With HSE06 hybrid DFT, we obtain for In3GaSb4 (P-43m) a computed E_gap of 0.40 eV.
With HSE06 hybrid DFT, we obtain for rhombohedral Cu1 F2 Li1 (R-3m, no. 166) a computed E_gap of 3.62 eV.